crystal & system & functional & remark & Mo-Cl distance at the transition state (a bond that the reaction breaks) [Å] & lower bound on the transition state's imaginary frequency [cm-1] & zero-point correction to the transition-state energy (relative to the separated reactants) [eV] \\
\hline
bare Rh(111) surface & reaction MoCl5 → MoCl4* + Cl*, A = 0.99 nm² per cell & r2SCAN+rVV10 & r2SCAN+rVV10's magnetism here may be an artefact & 3.23 & 99 & 0.00 \\
bare Cu(111) & reaction MoCl5 → MoCl4* + Cl*, 0.88 nm² cell & r2SCAN+rVV10 & - & 3.39 & 41 & -0.01 \\